{"formula": "clean Co(0001)", "case": "surface Co atom (bonded to 9 Co, and to Cl of the adsorbate; 0.1 Å above the adsorbate-free surface's top heavy atom; one of 2 alike) beside intact adsorbed MoO2Cl2, coverage 1.19 per nm²", "xc": "r2SCAN on r2SCAN+rVV10 geometries", "remark": "partly dissociated, with a bond stretched by over 18%; at best metastable, as a reacted form is lower", "Bader charge of Co (ground state) [e]": 0.11, "Bader charge of Co (with the core hole, counting its charge) [e]": 0.00, "local spin moment of Co (ground state) [μB]": 1.84, "local spin moment of Co (with the core hole) [μB]": 0.51}